When Mo₃Si-on-Mo₃Si(110) thermal ALD (Si-terminated starting surface, Mo(C₆H₆)₂ pulse then SiH₂I₂ pulse) (doses: 10 Pa for 2 s then 100 Pa for 10 s, with 5 s purges) is calculated with a mean-field microkinetic model on r2SCAN+rVV10//rev-vdW-DF2 (worse than guessing on published processes) (remark: this model missed its lab check; the model has no sink for the precursor's carbon, so any that stays limits growth; no growth of Mo3Si, with solid SiC favoured; that may be false, as this functional puts deposition too far uphill), the net Mo atom uptake per ALD cycle at 300 °C is 0.00 atoms/nm², the net Si atom uptake per ALD cycle at 300 °C is 0.00 atoms/nm², the net Mo atom uptake per ALD cycle at 400 °C is 0.00 atoms/nm² and the net Si atom uptake per ALD cycle at 400 °C is 0.00 atoms/nm². We ran a mean-field microkinetic model on optB88-vdW//rev-vdW-DF2 (worse than guessing on published processes) on molybdenum thermal ALD on the Mo(110) surface by alternating Mo(PF₃)₆ and (CH₃)₃CNH₂ pulses (doses: 10 Pa for 2 s then 100 Pa for 10 s, with 5 s purges) (remark: this model missed its lab check; no growth of Mo, with solid MoC favoured; that may be false, as this functional puts deposition too far uphill) and found that its net Mo atom uptake per ALD cycle at 300 °C is 0.00 atoms/nm².